First-principles data

DFT-HSE06 predicts that K3Ti2NH3OF15 in P1 has a theoretical band gap of 3.8 eV.